Calculated properties

According to PBE+D3, Sb_Se (site 2 of 2) in Zn5S2Se2Te in Imm2, #44 (1 in 6) (remark: doubtful: it includes the strain energy of another functional's geometry) has a ΔE_sub of 2.60 eV.
According to MACE-MPA-0+D3(BJ) (machine-learned potential), Al_Ga in In3GaO6 in R3, #146 (1 in 4) has a ΔE_sub of -2.64 eV.
According to DFT (PBEsol), Sb_S in CdBe3SSe3 in R3m, #160 (1 in 4) has a ΔE_sub of 3.13 eV.
According to DFT-LDA, H_O (site 1 of 3) in Sn3GeO8 in Immm, #71 (1 in 16) (remark: doubtful: it includes the strain energy of another functional's geometry) has a ΔE_sub of 4.57 eV.
At the PET-MAD-S 1.6 (machine-learned potential) level, vanadium at the zirconium position in Hf3ZrC4 in Pmmm, #47 (1 in 4) shows a ΔE_sub of 1.57 eV.
At the r2SCAN meta-GGA level, In_Si (5-fold site) in LaPt2Si2 in Cmme, #67 (1 in 12) (remark: doubtful: it includes the strain energy of another functional's geometry) shows a ΔE_sub of 0.61 eV.
At the vdW-DF-cx level, Cd_Ga (site 1 of 3) in InGa3N4 in P3m1, #156 (1 in 12) (remark: doubtful: it includes the strain energy of another functional's geometry) shows a ΔE_sub of 3.28 eV.
At the r2SCAN meta-GGA level, Si_P in a sheet of MnPTe3 (1 in 6) (remark: doubtful: it includes the strain energy of another functional's geometry) shows a ΔE_sub of -0.88 eV.
According to DFT (PBE), Zr_Ta in TaWSi4 in C2/m, #12 (1 in 6) has a ΔE_sub of 0.29 eV.
According to DFT-LDA, Ga substituting for Sn in Si2GeSn in R3m (1 in 7) (remark: doubtful: it includes the strain energy of another functional's geometry) has a ΔE_sub of -0.12 eV.
According to DFT (PBEsol), P_Ge in GeSi5 in P-1, #2 (1 in 4) has a ΔE_sub of 0.09 eV.
According to SevenNet-l3i5 (machine-learned potential), C substituting for N in rock-salt TiN in Fm-3m (1 in 16) has a ΔE_sub of 1.70 eV.